Simulation summary

* BiSbSe3 (space group R3m): r2SCAN+D4 formation energy from the elements -0.4 eV/atom